Calculated properties

Compound; System; Functional; Remark; Result
a-In-Zn-O (cation ratio In:Zn = 1:5); "Zn atom (bonded to 4 O; 3.90 Å from the defect) at interstitial H (charge -1; as a hydroxyl; nearest metals Zn at 2.3 Å, Zn at 2.5 Å, Zn at 2.5 Å, Zn at 2.5 Å and In at 2.8 Å)"; r²SCAN; "such values missed their lab check; a learned potential made the glass; it may ionize in a larger cell; metals trap two of the electrons, and in HSE06 such forms are almost never as stable as charge +1; includes a lasting rearrangement of the glass"; "⁶⁷Zn quadrupole coupling constant (C_Q) 15.4 MHz; ηQ 0.27"
a-In-Zn-O (cation ratio In:Zn = 1:2); "Zn atom (bonded to 4 O and 1 H; to 4 O without the defect; 1.79 Å from the defect) at interstitial H (charge -1; as H on metal; nearest metals Zn at 1.6 Å, Zn at 1.8 Å, Zn at 2.5 Å, In at 2.9 Å and Zn at 3.3 Å)"; HSE06 on r2SCAN geometries; "such values missed their lab check; a learned potential made the glass; usually not the lowest form at this charge"; ⁶⁷Zn quadrupole coupling constant (C_Q) 20.1 MHz
a-Ga-Zn-O (cation ratio Ga:Zn = 1:5); "Zn atom (bonded to 3 O and 1 H; to 4 O without the defect; 1.74 Å from the defect) at an O vacancy holding one H (charge -1; as H on metal; the missing O was bonded to 1 Ga and 3 Zn; nearest metals Ga at 1.6 Å, Zn at 1.7 Å, Zn at 2.1 Å, Zn at 2.2 Å and Zn at 3.0 Å)"; LAK on r2SCAN geometries; "such values missed their lab check; a learned potential made the glass; it may ionize in a larger cell; metals trap two of the electrons, and in HSE06 such forms are almost never as stable as charge +1"; ⁶⁷Zn quadrupole coupling constant (C_Q) 32.7 MHz
a-InGaZnO (In:Ga:Zn = 2:1:3); "Zn atom (bonded to 4 O; 2.81 Å from the defect) at interstitial H (charge +1; as a hydroxyl; nearest metals In at 2.4 Å, Zn at 2.4 Å, Zn at 2.5 Å, Zn at 2.6 Å and Zn at 2.7 Å)"; r²SCAN; "such values missed their lab check; a learned potential made the glass"; "⁶⁷Zn quadrupole coupling constant (C_Q) 23.1 MHz; ηQ 0.46"
a-Ga-Zn-O (cation ratio Ga:Zn = 1:1); "Zn atom (bonded to 4 O; 2.41 Å from the defect) at interstitial H (charge -1; as a hydroxyl; nearest metals Zn at 2.4 Å, Zn at 2.4 Å, Zn at 2.5 Å, Zn at 2.6 Å and Ga at 2.7 Å)"; r²SCAN; "such values missed their lab check; a learned potential made the glass; metals trap two of the electrons; includes a lasting rearrangement of the glass; the sign means little, as η is near 1"; "⁶⁷Zn quadrupole coupling constant (C_Q) 15.5 MHz; ηQ 0.96"
amorphous In-Ga-Zn oxide (In:Ga:Zn = 2:3:1); "Zn atom (bonded to 4 O; 2.56 Å from the defect) at interstitial H (charge -1; as H on metal; nearest metals Ga at 1.9 Å, Ga at 2.0 Å, In at 2.0 Å, Zn at 2.6 Å and In at 3.3 Å)"; LAK on r2SCAN geometries; "such values missed their lab check; a learned potential made the glass; usually not the lowest form at this charge"; ⁶⁷Zn quadrupole coupling constant (C_Q) 23.6 MHz
amorphous Ga-Zn oxide (Ga:Zn = 5:1); "Zn atom (bonded to 4 O; 3.54 Å from the defect) at an O vacancy with one H 2.1 Å away (charge -1; as H on metal; the missing O was bonded to 3 Ga; the metals nearest to the vacant site are Ga at 1.5 Å, Ga at 1.7 Å, Ga at 2.5 Å, Ga at 3.5 Å and Zn at 3.5 Å)"; r²SCAN; "such values missed their lab check; a learned potential made the glass; metals trap two of the electrons; the sign means little, as η is near 1"; "⁶⁷Zn quadrupole coupling constant (C_Q) -20.4 MHz; ηQ 0.94"
a-InGaZnO (In:Ga:Zn = 1:4:1); "Zn atom (neighbours O at 1.92, 2.00, 2.05 and 2.07 Å; nearest metal Ga at 2.95 Å; 2.9 Å from the defect) at interstitial H (charge +1; as a hydroxyl; nearest metals Zn at 2.5 Å, Ga at 2.6 Å, In at 2.6 Å, Ga at 2.8 Å and Ga at 2.8 Å)"; r²SCAN; "such values missed their lab check; a learned potential made the glass; includes a lasting rearrangement of the glass; the sign means little, as η is near 1"; "⁶⁷Zn quadrupole coupling constant (C_Q) -24.1 MHz; ηQ 0.90"
a-Ga-Zn-O (cation ratio Ga:Zn = 1:2); "Zn atom (bonded to 4 O; to 5 O without the defect; 3.73 Å from the defect) at interstitial H (charge -1; as H on metal; nearest metals Zn at 1.6 Å, Zn at 1.6 Å, Ga at 3.0 Å, Zn at 3.5 Å and Zn at 3.6 Å)"; LAK on r2SCAN geometries; "such values missed their lab check; a learned potential made the glass; usually not the lowest form at this charge; includes a lasting rearrangement of the glass"; ⁶⁷Zn quadrupole coupling constant (C_Q) -17.8 MHz
a-InGaZnO (In:Ga:Zn = 1:3:6); Zn atom (bonded to 3 O at 1.85 to 1.89 Å), quenched sample no. 5, free of defects; r²SCAN; "such values missed their lab check; a learned potential made the glass"; "⁶⁷Zn quadrupole coupling constant (C_Q) 60.7 MHz; ηQ 0.06"
a-InGaZnO (In:Ga:Zn = 3:2:1); Zn atom (bonded to 4 O at 1.93 to 2.06 Å), quenched sample no. 4, free of defects; HSE06 on r2SCAN geometries; "such values missed their lab check; a learned potential made the glass"; ⁶⁷Zn quadrupole coupling constant (C_Q) 22.1 MHz
a-In-Zn-O (cation ratio In:Zn = 2:1); "Zn atom (bonded to 4 O; 3.53 Å from the defect) at an O vacancy holding one H (charge +1; as H on metal; the missing O was bonded to 4 In; nearest metals In at 1.9 Å, In at 2.4 Å, In at 2.4 Å, In at 2.8 Å and Zn at 3.5 Å)"; HSE06 on r2SCAN geometries; "such values missed their lab check; a learned potential made the glass"; ⁶⁷Zn quadrupole coupling constant (C_Q) 9.4 MHz